Simulation summary

According to DFT-r2SCAN, the (0001) facet of IrMn3Hf2 (P63/mmc, hexagonal) has a surface formation energy of 2.28 J/m².
At the DFT-r2SCAN level, the (100) facet of lithium oxalate (P21/c, monoclinic) shows a surface formation energy of 0.41 J/m².
According to DFT-r2SCAN, the (110) facet of Cu2Ca2Si (C2/c, monoclinic) has a surface formation energy of 0.82 J/m².
At the DFT-r2SCAN level, the (221) facet of alpha-divanadium carbide shows a surface formation energy of 3.30 J/m².
According to DFT-r2SCAN, the (321) facet of tungsten (Pm-3n, cubic) has a surface formation energy of 3.85 J/m². In experiments on W (Im-3m), the mean surface energy is 2.8 J/m² (solid-vapor surface).
According to r2SCAN+rVV10, the (021) facet of InMgCuTe3 (C2221, orthorhombic) has a surface formation energy of 0.54 J/m².
At the DFT-r2SCAN level, the (001) facet of Nb2Ta2C3 (C2/m, monoclinic) shows a surface formation energy of 2.51 J/m².
According to r2SCAN+D4, the (001) surface of GeAsSe (Pnna) has a surface formation energy of 0.13 J/m².
According to DFT-r2SCAN, the (100) facet of Ti3Pb2O8 (C2/m, monoclinic) has a surface formation energy of 0.14 J/m².
According to DFT-r2SCAN, the (331) surface of Mg6Ni16Si7 (Fm-3m) (no spin) has a surface formation energy of 1.97 J/m².
At the DFT-r2SCAN level, the (11-20) facet of tricalcium aluminate (R-3m, rhombohedral) (remark: perhaps lowered by a distortion) shows a surface formation energy of 1.30 J/m².
At the DFT-PBEsol level, the (221) surface of CaPt4Ga2 (P42/mnm) shows a surface formation energy of 1.46 J/m².
According to DFT-r2SCAN, the (111) facet of OsNdNaH6 (F-43m, cubic) has a surface formation energy of 0.93 J/m².
According to DFT-r2SCAN, the (210) facet of Pt2Hf2Mg (P4/mbm, tetragonal) has a surface formation energy of 1.82 J/m².
According to DFT (LDA), the (001) facet of Ti2Si (I4/mcm, tetragonal) has a surface formation energy of 2.60 J/m².
According to DFT-r2SCAN, the (010) facet of ZnCuSc (Amm2, orthorhombic) has a surface formation energy of 1.61 J/m².